DFT results

## rhombohedral Sc2TiBiO6 (space group R3), biaxial ε∥ = +1.6%, (11-20) plane
PBEsol results
largest spin moment on one atom: 0.321 μB
energy relative to the unstrained cell: 3.541 meV/atom
mean in-plane stress, positive in tension: 3.101 GPa

## trigonal PbCaSb4O12 (space group P-31m)
PBEsol results
lattice constant a: 5.284 Å
lattice constant c: 10.39 Å
density: 6.124 g/cm³
mean distance to the nearest neighbour: 2.051 Å

## trigonal RuCu (space group P3m1)
MACE-MPA-0 (machine-learned potential) results
energy of formation: 0.22 eV per atom

## trigonal GeSiC2 (space group P3m1), at the lattice parameters of SnSiC2
HSE06@PBE results
calculated smallest direct gap: 3.590 eV